ordered RuTe0.5Se1.5 in Pm by r²SCAN+rVV10 => average Bader charge of Ru 0.34 e, average Bader charge of Te 0.12 e, average Bader charge of Se -0.27 e
KCuZrF7 in Cmcm by r²SCAN => net spin moment 0.00 Bohr magnetons per atom
Mg3Pd12Te in P4/mmm by r²SCAN => worst-axis resistivity scaling figure of merit ρ0 × λ 18.8 ×10⁻¹⁶ Ω m²
SrRh2Sn4 in Pnma by r²SCAN => computed bandgap 0.00 eV